Rb2Bi(IO3)5 (space group Aem2) by r2SCAN -> shear modulus μ 15.2 GPa, Young's modulus E 38.8 GPa, Poisson ratio (ν) 0.27, density 5.17 g/cm^3, bulk modulus 27.6 GPa, elastic anisotropy index Aᵁ 1.5